PBEsol (partly with r2SCAN force constants) + T-matrix and Boltzmann transport gives a cadmium atom occupying a gallium lattice site (Cd_Ga) in beta-Ga2O3 (space group C2/m) (octahedral Ga site, -1 charge state, free-carrier scattering neglected, defect concentration 1×10²⁰ cm⁻³) (remark: the same calculation in r2SCAN missed its lab check on dopants that give free carriers; the longest shear waves are probably too slow) a mode-averaged phonon scattering rate at 1 THz due solely to defect-induced mass disorder of 0.037 ns⁻¹. r2SCAN + T-matrix and Boltzmann transport predicts that a tantalum atom occupying an indium lattice site (Ta_In) in w-InN (charge state +2, free-carrier scattering neglected, defect concentration 1 × 10²⁰ cm⁻³) (remark: this method missed its lab check on dopants that give free carriers) has a mode-averaged phonon scattering rate at 0.5 THz due solely to defect-induced mass disorder of 0.0070 ns⁻¹, a mode-averaged phonon scattering rate at 1 THz due solely to defect-induced mass disorder of 0.13 ns⁻¹, a mode-averaged phonon scattering rate at 1.5 THz due solely to defect-induced mass disorder of 0.86 ns⁻¹, a mode-averaged phonon scattering rate at 2 THz due solely to defect-induced mass disorder of 4.8 ns⁻¹, a mode-averaged phonon scattering rate at 3 THz due solely to defect-induced mass disorder of 18 ns⁻¹ and a mode-averaged phonon scattering rate at 4 THz due solely to defect-induced mass disorder of 13 ns⁻¹.